Ti₂CN in R3̄m, rhombohedral, under biaxial strain of +1% in the (0001) plane
functional: GFN1-xTB (tight binding)
E_strained − E_unstrained: 2.814 meV per atom
average in-plane stress (tensile positive): 4.421 GPa

InAl3O6 in R3
functional: MACE-MPA-0+D3(BJ) (machine-learned potential)
formation energy from the elements: -2.84 eV/atom